Simulation summary

## Al₂Ti [P6₃/mmc, No. 194]
LDA results
density of states within about 0.4 eV of the Fermi energy: 0.512 states/eV per atom